Compound & Symmetry & Functional & Result \\
\hline
SnTi$_{2}$CaO$_{6}$ & Amm2 & r²SCAN & lattice thermal conductivity in its best direction at 300 K by the Boltzmann equation in r2SCAN 6.79 W/(m K) \\
Sn$_{2}$ZnNa$_{6}$ & C2/m & r²SCAN & density 2.92 g/cm³; energy above competing phases -7 meV/atom; cohesive energy 1.83 eV/atom \\